Calculations on Be₅Cu₁₂Ge₆PbSe₂₄ [C2] with HSE06 hybrid DFT yield a mass per unit volume of 5.46 g/cm³ and a formation energy with respect to competing phases of 41 meV per atom. With r2SCAN meta-GGA, we obtain for AlGeInO₆Ti [C2] a mass per unit volume of 2.98 g/cm³, a formation energy with respect to competing phases of 153 meV per atom and a crystal binding energy relative to isolated atoms of 5.57 eV/atom. With GGA-PBEsol, we obtain for Ge₁₇Se₂ [R3̄m] a mass per unit volume of 5.24 g/cm³ and a Fermi-level density of states of 0.01 per eV per atom. Calculations on Nb₆S₁₄Sn [R3] with r2SCAN+rVV10 yield a mass per unit volume of 4.43 g/cm³, a formation energy with respect to competing phases of 68 meV per atom and a crystal binding energy relative to isolated atoms of 5.18 eV/atom. With r2SCAN meta-GGA, we obtain for Al3BC [Ibca] a mass per unit volume of 2.85 g/cm³, a formation energy with respect to competing phases of 101 meV per atom, a crystal binding energy relative to isolated atoms of 5.01 eV/atom and a Fermi-level density of states of 0.03 per eV per atom. Calculations on Hg₈Pd₂₀Ta₁₁ [Immm] with r2SCAN+rVV10 yield a mass per unit volume of 14.21 g/cm³, a formation energy with respect to competing phases of 49 meV per atom, a crystal binding energy relative to isolated atoms of 5.10 eV/atom and a Fermi-level density of states of 0.53 per eV per atom. Calculations on ordered W₀.₅Mo₀.₅SeS [P6̄m2] with r2SCAN+rVV10 yield a mass per unit volume of 7.19 g/cm³, a formation energy with respect to competing phases of 13 meV per atom and a crystal binding energy relative to isolated atoms of 5.15 eV/atom. With r2SCAN+U, we obtain for Cr₂O₅Ti [Cmcm] a mass per unit volume of 4.35 g/cm³ and a formation energy with respect to competing phases of 43 meV per atom. Calculations on Be₄N₄Pa [P4/nbm] with r2SCAN meta-GGA yield a mass per unit volume of 6.57 g/cm³, a formation energy with respect to competing phases of 162 meV per atom and a crystal binding energy relative to isolated atoms of 5.76 eV/atom. Calculations on GeSb₄Se₇ [C2/m] with vdW-DF-cx yield a mass per unit volume of 5.83 g/cm³ and a formation energy with respect to competing phases of 31 meV per atom. With r2SCAN+rVV10, we obtain for BrO₂Sn₂ [I4/mmm] a mass per unit volume of 6.37 g/cm³, a formation energy with respect to competing phases of 163 meV per atom, a crystal binding energy relative to isolated atoms of 4.08 eV/atom and a Fermi-level density of states of 0.36 per eV per atom. With r2SCAN meta-GGA, we obtain for Hf₇O₁₆Te [P1] a mass per unit volume of 9.56 g/cm³ and a crystal binding energy relative to isolated atoms of 7.28 eV/atom. Calculations on Ge₄Y₅ [R3] with r2SCAN meta-GGA yield a mass per unit volume of 5.36 g/cm³, a formation energy with respect to competing phases of 94 meV per atom, a crystal binding energy relative to isolated atoms of 4.92 eV/atom and a Fermi-level density of states of 0.35 per eV per atom. With r2SCAN meta-GGA, we obtain for potassium metaarsenate (KAsO₃) [P1̄] a mass per unit volume of 3.05 g/cm³, a formation energy with respect to competing phases of 24 meV per atom and a crystal binding energy relative to isolated atoms of 4.09 eV/atom. Calculations on AuLaPb₃ [I4mm] with r2SCAN meta-GGA yield a mass per unit volume of 10.54 g/cm³, a formation energy with respect to competing phases of 240 meV per atom, a crystal binding energy relative to isolated atoms of 3.45 eV/atom and a Fermi-level density of states of 0.36 per eV per atom. With r2SCAN meta-GGA, we obtain for GaIrTb [Pnma] a mass per unit volume of 12.28 g/cm³, a formation energy with respect to competing phases of -26 meV per atom and a Fermi-level density of states of 0.54 per eV per atom.